Computed values

one Sr atom on free-standing monolayer 1H-WS2 with a vacancy of one W and three of its S neighbours (cut from the upper face) / r2SCAN+rVV10 (remark: not checked against measurements; leaving the opening costs more) / ΔE‡ for downward passage through the sheet, relative to the landing site on the upper face: 2.01 eV / energy barrier for penetration through the sheet from below, measured from the landing site: 2.10 eV
α-cristobalite SiO2(101) with 4.9 single silanols per nm², reaction O-H* + Fe(iPr-amd)2 → O-Fe(iPr-amd)* + HiPr-amd (first ligand exchange; iPr-amd = N,N'-diisopropylacetamidinato), 1.63 nm² cell / HSE06-D3(BJ)//r2SCAN+rVV10 (remark: r2SCAN+rVV10 missed its lab check on barriers) / ΔE‡ (from the adsorbed state): 0.16 eV / apparent activation energy (TS relative to the separated reactants): -1.21 eV / reverse activation barrier measured from the adsorbed final state: 0.92 eV / overall energy barrier including desorption (largest rise from any state to a later one): 1.47 eV
p(2×2)-O on Ir(111) at a quarter monolayer in fcc hollows, band of the antisymmetric Ir-O stretch of O bonded to two Ir and Ru (one mode per cell) at the reacting site after the step RuCp2 → Ru(C5H5)* + C5H5*, 1.0 nm² cell / r2SCAN+rVV10 (remark: the product may have lower forms) / d_avg of the bonds involved in the stretching mode: 2.101 Å / bond-parallel Cartesian force constant k_∥ between the two bonded atoms: 4.2 eV/Å²
aqueous Al–O bond breaking by the HF2⁻ ion in a silicate of aluminum modeled as the cluster [Al(OH)3-OSi(OH)3]⁻, 3 further explicit waters, etchant at 1 mol/L, an alternative to the lowest path found, a path on which the metal first binds the new group / ωB97M-V/SMD//B3LYP-D4 (remark: this method missed its lab check; continuum solvation is poor at so high a charge; the metal has fewer neighbors than in many solids, so may react far more easily than its film; the metal may hold too few waters; ωB97M-V's barriers on metals are below measured ones; forms with a further bridge, which can be much lower, were left out) / largest free energy barrier at 25 °C measured from the reactants or any preceding minimum: 52.0 kJ mol⁻¹
gaseous CHI2, name: diiodomethyl radical / binary-encounter-Bethe (BEB) theory on G0W0 levels//ωB97X-D3(BJ) (remark: not checked against measurements) / electron-impact ionisation rate coefficient for Maxwellian electrons at kT = 2 eV: 8.1e-16 m³/s / electron-impact ionisation rate coefficient for Maxwellian electrons at kT = 3 eV: 5.4e-15 m³/s / electron-impact ionisation rate coefficient for Maxwellian electrons at kT = 5 eV: 2.9e-14 m³/s / electron-impact ionisation rate coefficient for Maxwellian electrons at kT = 10 eV: 1.2e-13 m³/s
cobalt disilicide (Fm-3m), vacancy-mediated migration of yttrium, on Co's site, paired with a vacancy of Co / PBEsol on r2SCAN geometries (remark: not checked against measurements; the host rearranges differently round the pair and the lone vacancy; in the lowest pair an atom of Si has filled the Co vacancy and left its own site empty) / vacancy–solute binding energy, positive for attraction: 1.58 eV
surface-fluorinated (-111)-oriented monoclinic HfO2 (fluorine areal density 18.3 nm⁻²), surface F atom (bonded to 2 Hf; 2.6 Å below the adsorbate-free surface's top heavy atom; one of 3 alike) beside intact adsorbed Sn(NMe2)4, coverage 0.76 per nm² / PBEsol ΔSCF on r2SCAN+rVV10 geometries (remark: its lab check passed, but had no case like this; the surface is metastable, as it has a lower form; a bond of the surface opens) / F 1s core ionization energy (relative to the vacuum level of the surface with no adsorbate, calibrated using one experimental peak): 692.28 eV
magnesium oxide, complex formed by substitutional gallium on the magnesium site and an interstitial hydrogen atom, charge -2 / DFT (r2SCAN) (remark: such values missed their lab check) / O 1s binding-energy shift from the defect-free crystal in the initial-state approximation (average of 3 atoms 2.1 Å from the defect center): -1.66 eV / O 1s binding energy shift relative to defect-free bulk in the initial-state approximation (single atom 2.9 Å from the defect centre): -1.31 eV / O 1s binding-energy shift from the defect-free crystal in the initial-state approximation (average of 3 atoms 3.0 Å from the defect center): -1.54 eV
unimolecular gas-phase decomposition of Ti(GeH3)Cl3 to TiCl3 + GeH3 / CCSD(T)//ωB97X-D3(BJ) (remark: not checked against measurements; some of this molecule's thresholds have a large triples correction) / BDE at 0 K: 1.79 eV
originally adsorbate-free Si(111) in the (2×2) adatom/rest-atom reconstruction, with 10.4 Br nm⁻² added by adsorption, removal of one surface atom as SiBr2(g), 1.53 nm² cell / r2SCAN+rVV10 (remark: not checked against measurements; a rebuilt layer, which a real surface needn't reach; an upper bound) / E_removal (easiest site found, any ligands from the surface): 1.86 eV
diffusion of S along the Σ9 (221)[1-10] symmetric tilt grain boundary of fcc Rh / DFT (r2SCAN) (remark: this method missed its lab check) / energy barrier for migration along [1-10] of the pair formed by S on a Rh site and a Rh vacancy: 0.96 eV / energy barrier for migration along [11-4] of the pair formed by S on a Rh site and a Rh vacancy: 1.40 eV / E_m of the S interstitial/interstitialcy along [1-10]: 0.75 eV
germanium, complex formed by a substitutional bismuth atom and a substitutional nitrogen atom, at the measured lattice, charge 0, atom: Ge with 1 N at 1.95 Å and 3 Ge at 2.44 to 2.54 Å, 2.0 Å from the defect / PBEsol ΔSCF on r2SCAN geometries (remark: such values missed their lab check; one k-point can split like atoms by about 0.3 eV) / ΔE_B(Ge 2p) relative to the perfect crystal: 0.41 eV
cubic yttrium oxide, substitutional bismuth on the yttrium site, on the Y site with 6 O neighbours at a mean 2.28 Å, net spin 1 μB at charge -3 and 0 μB at charge -4 / hybrid DFT (HSE06) (remark: one charge is never the lowest (negative U); it has rearranged away from the named sites; the same atoms are lower as another defect) / configuration-coordinate difference ΔQ between the q = -3 and q = -4 equilibrium geometries: 3.46 amu^½ Å / peak atomic displacement for the -3/-4 charge-state pair: 0.25 Å
zinc blende SiGe, substitutional manganese on the silicon site, an ordered alloy, charge +1, spin 1, about Td symmetry, nucleus: Si with 4 Ge at 2.39 to 2.41 Å, 3.94 Å from the atom with the most spin, mean of 12 alike / hybrid DFT (HSE06) (remark: may be spin-contaminated; the isotropic part lacks core polarization) / ²⁹Si isotropic hyperfine coupling constant: -7.42 MHz / ²⁹Si anisotropic hyperfine parameter b (with A∥ = a + 2b): 0.99 MHz
rhombohedral Bi2Se3 (R-3m), Hf on Bi's site / r2SCAN+rVV10 with HSE06 band edges + a hydrogenic model with r2SCAN's band mass (remark: spin-orbit coupling matters here, and is left out; less sure for a partly filled d or f shell; this method missed its lab check) / ε(+/0) − E_v: 0.81 eV / E_c − ε(+/0): 0.00 eV
Ru(0001)-(2×2) with 0.25 ML of O in hcp sites, C atom (bonded to 2 H, C and Zn; C-C 1.52 Å, C-Zn 1.95 Å) of intact adsorbed ZnEt2, coverage 0.57 per nm² / r2SCAN+rVV10 (remark: at best metastable, as a reacted form is lower) / shortest C–H bond: 1.09 Å / longest C-H bond distance: 1.10 Å / vertical offset Δz from the highest non-H atom of the pre-adsorption surface: 2.5 Å